Formula & System & Theory & Remark & Result \\
\hline
amorphous indium zinc oxide with an atomic In:Zn ratio of 1:5 & O atom (of a hydroxyl; neighbours Zn at 1.99 Å (which has 4 O), Zn at 2.04 Å (4 O), Zn at 2.07 Å (5 O); H at 0.999 Å; 1.0 Å from the defect) at interstitial H (charge +1; as a hydroxyl; nearest metals Zn at 2.3 Å, Zn at 2.4 Å, Zn at 2.6 Å, Zn at 2.7 Å and Zn at 2.8 Å) & r2SCAN meta-GGA & such values missed their lab check; a learned potential made the glass; includes a lasting rearrangement of the glass & NQCC C_Q for ¹⁷O -4.33 MHz; EFG asymmetry parameter η 0.23 \\
amorphous oxide with a metal composition of In:Ga:Zn = 1:4:1 & O atom (bonded to 3 Ga and 1 Zn; to 2 Ga and 1 Zn without the defect; 2.92 Å from the defect) at an O vacancy (charge +2; the missing O was bonded to 3 Ga; nearest metals Ga at 2.4 Å, Ga at 2.8 Å, Ga at 2.9 Å, Ga at 3.2 Å and Ga at 3.3 Å) & HSE06 on r²SCAN geometries & such values missed their lab check; a learned potential made the glass; includes a lasting rearrangement of the glass; the sign means little, as η is near 1 & NQCC C_Q for ¹⁷O -2.68 MHz \\
amorphous oxide with a metal composition of In:Ga:Zn = 3:1:1 & O atom (bonded to 3 In and 1 Ga; 2.88 Å from the defect) at an O vacancy (charge 0; the missing O was bonded to 3 In; nearest metals In at 1.7 Å, In at 1.9 Å, In at 2.0 Å, In at 3.6 Å and Zn at 3.7 Å) & HSE06 on r²SCAN geometries & such values missed their lab check; a learned potential made the glass & NQCC C_Q for ¹⁷O 3.63 MHz \\
amorphous In-Ga-Zn oxide (In:Ga:Zn = 1:1:4) & O atom (bonded to 1 Ga and 3 Zn at 1.88 to 2.05 Å), defect-free, quenched sample 6 & r²SCAN with semicore states & such values missed their lab check; a learned potential made the glass & NQCC C_Q for ¹⁷O 2.72 MHz \\
amorphous-phase Ga$_{2}$O$_{3}$ & O atom (bonded to 3 Ga; 2.08 Å from the defect) at interstitial H (charge -1; as a hydroxyl; nearest metals Ga at 2.4 Å, Ga at 2.4 Å, Ga at 2.9 Å, Ga at 3.3 Å and Ga at 3.4 Å) & HSE06 on r²SCAN geometries & such values missed their lab check; a learned potential made the glass; metals trap two of the electrons; includes a lasting rearrangement of the glass & NQCC C_Q for ¹⁷O 5.60 MHz \\
amorphous oxide with a metal composition of In:Ga:Zn = 4:1:1 & O atom (bonded to 4 In; 2.85 Å from the defect) at an O vacancy holding one H (charge -1; as H on metal; the missing O was bonded to 4 In; nearest metals In at 1.9 Å, In at 1.9 Å, In at 2.2 Å, In at 2.7 Å and In at 3.9 Å) & r2SCAN meta-GGA & such values missed their lab check; a learned potential made the glass; it may ionize in a larger cell; metals trap two of the electrons, and in HSE06 such forms are almost never as stable as charge +1 & NQCC C_Q for ¹⁷O 3.56 MHz; EFG asymmetry parameter η 0.44 \\
amorphous gallium zinc oxide with an atomic Ga:Zn ratio of 5:1 & O atom (bonded to 3 Ga; 2.99 Å from the defect) at an O vacancy holding one H (charge +1; as H on metal; the missing O was bonded to 3 Ga and 1 Zn; nearest metals Ga at 1.7 Å, Ga at 2.1 Å, Ga at 2.3 Å, Zn at 2.8 Å and Ga at 3.5 Å) & r2SCAN meta-GGA & such values missed their lab check; a learned potential made the glass & NQCC C_Q for ¹⁷O 3.82 MHz; EFG asymmetry parameter η 0.44 \\
amorphous oxide with a metal composition of In:Ga:Zn = 3:2:1 & O atom (bonded to 3 In and 1 Zn; 2.82 Å from the defect) at interstitial H (charge +1; as a hydroxyl; nearest metals Ga at 2.5 Å, In at 2.6 Å, In at 2.8 Å, In at 3.1 Å and In at 3.3 Å) & LAK on r²SCAN geometries & such values missed their lab check; a learned potential made the glass & NQCC C_Q for ¹⁷O -2.33 MHz \\
amorphous Ga-Zn oxide (Ga:Zn = 2:1) & O atom (bonded to 2 Ga and 1 Zn; 2.59 Å from the defect) at an O vacancy with one H 2.5 Å away (charge -1; as H on metal; the missing O was bonded to 2 Ga and 2 Zn; the metals nearest to the vacant site are Zn at 1.6 Å, Ga at 2.1 Å, Ga at 2.2 Å, Zn at 2.4 Å and Ga at 3.6 Å) & r2SCAN meta-GGA & such values missed their lab check; a learned potential made the glass; metals trap two of the electrons & NQCC C_Q for ¹⁷O 5.11 MHz; EFG asymmetry parameter η 0.30 \\
amorphous In-Zn oxide (In:Zn = 2:1) & O atom (bonded to 3 In and 1 Zn at 2.12 to 2.30 Å), defect-free, quenched sample 6 & LAK on r²SCAN geometries & such values missed their lab check; a learned potential made the glass & NQCC C_Q for ¹⁷O 2.06 MHz \\
amorphous oxide with a metal composition of In:Ga:Zn = 2:3:1 & O atom (bonded to 2 Ga and 2 Zn; 3.15 Å from the defect) at interstitial H (charge -1; as a hydroxyl; nearest metals In at 2.6 Å, Ga at 2.6 Å, In at 2.7 Å, Ga at 2.8 Å and In at 2.8 Å) & HSE06 on r²SCAN geometries & such values missed their lab check; a learned potential made the glass; metals trap two of the electrons, and in HSE06 such forms are almost never as stable as charge +1; includes a lasting rearrangement of the glass & NQCC C_Q for ¹⁷O 3.45 MHz \\
amorphous In-Ga oxide (In:Ga = 3:1) & O atom (bonded to 3 In; 3.29 Å from the defect) at an O vacancy (charge +2; the missing O was bonded to 2 In and 1 Ga; nearest metals Ga at 2.1 Å, In at 2.5 Å, In at 2.7 Å, In at 3.1 Å and In at 3.2 Å) & HSE06 on r²SCAN geometries & such values missed their lab check; a learned potential made the glass & NQCC C_Q for ¹⁷O 3.11 MHz \\
amorphous oxide with a metal composition of In:Ga:Zn = 2:1:3 & O atom (bonded to 2 In and 1 Ga; 2.72 Å from the defect) at interstitial H (charge -1; as a hydroxyl; nearest metals In at 2.3 Å, In at 2.5 Å, Zn at 2.5 Å, Zn at 2.6 Å and Zn at 2.7 Å) & r2SCAN meta-GGA & such values missed their lab check; a learned potential made the glass; metals trap two of the electrons, and in HSE06 such forms are almost never as stable as charge +1 & NQCC C_Q for ¹⁷O 4.37 MHz; EFG asymmetry parameter η 0.30 \\
amorphous InGaZnO4 of low density (5.24 g/cm³) & O atom (bonded to 2 In and 1 Zn; 3.68 Å from the defect) at an O vacancy with one H 2.1 Å away (charge -1; as H on metal; the missing O was bonded to 2 Ga and 1 Zn; the metals nearest to the vacant site are Ga at 1.4 Å, Ga at 1.4 Å, Zn at 1.9 Å, Ga at 3.8 Å and In at 3.8 Å) & LAK on r²SCAN geometries & such values missed their lab check; a learned potential made the glass; metals trap two of the electrons, and in HSE06 such forms are almost never as stable as charge +1 & NQCC C_Q for ¹⁷O 4.25 MHz \\
amorphous indium zinc oxide with an atomic In:Zn ratio of 1:2 & O atom (bonded to 1 In and 3 Zn; 2.72 Å from the defect) at interstitial H (charge +1; as a hydroxyl; nearest metals Zn at 2.4 Å, Zn at 2.4 Å, Zn at 2.5 Å, Zn at 2.6 Å and In at 2.6 Å) & LAK on r²SCAN geometries & such values missed their lab check; a learned potential made the glass & NQCC C_Q for ¹⁷O -1.77 MHz \\
amorphous gallium zinc oxide with an atomic Ga:Zn ratio of 1:2 & O atom (bonded to 1 Ga and 3 Zn; 3.97 Å from the defect) at an O vacancy (charge 0; the missing O was bonded to 1 Ga and 3 Zn; nearest metals Zn at 1.4 Å, Ga at 1.7 Å, Zn at 1.9 Å, Zn at 2.4 Å and Zn at 3.4 Å) & HSE06 on r²SCAN geometries & such values missed their lab check; a learned potential made the glass & NQCC C_Q for ¹⁷O 2.88 MHz \\
amorphous indium gallium oxide with an atomic In:Ga ratio of 2:1 & O atom (bonded to 1 In and 2 Ga; 2.95 Å from the defect) at interstitial H (charge +1; as a hydroxyl; nearest metals In at 2.5 Å, In at 2.6 Å, Ga at 2.6 Å, In at 3.0 Å and In at 3.3 Å) & HSE06 on r²SCAN geometries & such values missed their lab check; a learned potential made the glass & NQCC C_Q for ¹⁷O 6.03 MHz \\
amorphous oxide with a metal composition of In:Ga:Zn = 2:1:1 & O atom (bonded to 2 In, 1 Ga and 1 Zn; 3.98 Å from the defect) at an O vacancy holding one H (charge +1; as H on metal; the missing O was bonded to 1 In and 2 Ga; nearest metals Ga at 1.7 Å, Ga at 2.2 Å, In at 2.3 Å, In at 3.0 Å and Zn at 3.4 Å) & LAK on r²SCAN geometries & such values missed their lab check; a learned potential made the glass & NQCC C_Q for ¹⁷O -3.40 MHz \\
amorphous Ga-Zn oxide (Ga:Zn = 1:1) & O atom (bonded to 1 Ga and 3 Zn; 3.48 Å from the defect) at an O vacancy (charge 0; the missing O was bonded to 2 Ga and 1 Zn; nearest metals Ga at 1.2 Å, Ga at 1.6 Å, Zn at 2.1 Å, Zn at 2.8 Å and Ga at 3.2 Å) & LAK on r²SCAN geometries & such values missed their lab check; a learned potential made the glass & NQCC C_Q for ¹⁷O 3.16 MHz \\
amorphous oxide with a metal composition of In:Ga:Zn = 1:3:6 & O atom (bonded to 1 Ga and 2 Zn; 1.66 Å from the defect) at interstitial H (charge -1; as a hydroxyl; nearest metals Zn at 2.3 Å, Zn at 2.3 Å, Zn at 2.6 Å, Zn at 2.7 Å and In at 2.8 Å) & LAK on r²SCAN geometries & such values missed their lab check; a learned potential made the glass; metals trap two of the electrons, and in HSE06 such forms are almost never as stable as charge +1 & NQCC C_Q for ¹⁷O 4.50 MHz \\
amorphous In-Ga oxide (In:Ga = 1:5) & O atom (bonded to 3 Ga at 1.88 to 2.18 Å), defect-free, quenched sample 4 & LAK on r²SCAN geometries & such values missed their lab check; a learned potential made the glass & NQCC C_Q for ¹⁷O 3.95 MHz \\
amorphous In-Zn oxide (In:Zn = 5:1) & O atom (bonded to 2 In and 2 Zn; 3.90 Å from the defect) at interstitial H (charge +1; as a hydroxyl; nearest metals Zn at 2.5 Å, In at 2.6 Å, In at 2.6 Å, In at 3.0 Å and Zn at 3.2 Å) & r2SCAN meta-GGA & such values missed their lab check; a learned potential made the glass & NQCC C_Q for ¹⁷O 2.26 MHz; EFG asymmetry parameter η 0.63 \\
amorphous indium gallium oxide with an atomic In:Ga ratio of 1:2 & O atom (bonded to 3 Ga; 3.28 Å from the defect) at an O vacancy with one H 3.4 Å away (charge +1; as H on metal; the missing O was bonded to 1 In and 3 Ga; the metals nearest to the vacant site are Ga at 1.8 Å, Ga at 2.0 Å, Ga at 2.2 Å, In at 2.7 Å and Ga at 3.3 Å) & HSE06 on r²SCAN geometries & such values missed their lab check; a learned potential made the glass & NQCC C_Q for ¹⁷O 5.42 MHz \\
amorphous oxide with a metal composition of In:Ga:Zn = 1:2:1 & O atom (bonded to 2 In and 2 Ga; 2.75 Å from the defect) at an O vacancy (charge 0; the missing O was bonded to 1 In and 2 Ga; nearest metals Ga at 1.5 Å, Ga at 1.8 Å, In at 2.9 Å, In at 2.9 Å and Zn at 3.2 Å) & LAK on r²SCAN geometries & such values missed their lab check; a learned potential made the glass & NQCC C_Q for ¹⁷O -2.40 MHz \\
amorphous In-Ga-Zn oxide (In:Ga:Zn = 1:3:2) & O atom (bonded to 1 In, 1 Ga and 2 Zn at 1.88 to 2.13 Å), defect-free, quenched sample 6 & LAK on r²SCAN geometries & such values missed their lab check; a learned potential made the glass & NQCC C_Q for ¹⁷O 1.76 MHz \\
amorphous In-Ga-Zn oxide (In:Ga:Zn = 2:1:2) & O atom (bonded to 2 In and 2 Zn; 3.95 Å from the defect) at interstitial H (charge -1; as a hydroxyl; nearest metals Zn at 2.3 Å, Zn at 2.4 Å, In at 2.4 Å, Zn at 2.5 Å and Ga at 3.3 Å) & r2SCAN meta-GGA & such values missed their lab check; a learned potential made the glass; it may ionize in a larger cell; metals trap two of the electrons, and in HSE06 such forms are almost never as stable as charge +1 & NQCC C_Q for ¹⁷O -1.68 MHz; EFG asymmetry parameter η 0.56 \\